First-principles data

hydroxylated tetragonal SrTiO3(001) (SrO termination, reconstructed) with Sr-Sr bridging OH and lattice OH, after adsorbing 5.0 HCl per nm², 1.21 nm² supercell by r2SCAN+rVV10 (remark: a rebuilt layer, which a real surface needn't reach) => number of broken back bonds per cell 13
GaN(10-10) slab, initially bare, with Cl surface coverage of 2.0 atoms per square nanometre, 0.99 nm² supercell by r2SCAN+rVV10 => number of broken back bonds per cell 0
ruthenium (10-10) surface, bare before adsorption, with 8.7 × 10¹⁴ F atoms/cm² adsorbed, 0.92 nm² supercell by r2SCAN+rVV10 (remark: its electronic state is in doubt; r2SCAN+rVV10's magnetism here may be an artefact) => number of broken back bonds per cell 0
initially bare rutile TiO2(110), after replacing 7.8 O per nm² by S, 1.15 nm² supercell by r2SCAN+rVV10 (remark: sensitive to the slab's thickness) => number of broken back bonds per cell 0